At the HSE06 level, LiBa2Mg2Al5N8 in P-1 shows a calculated SOC-corrected band gap of 3.58 eV, a density of 4.29 g/cm3 and a formation energy with respect to competing phases of 6 meV per atom.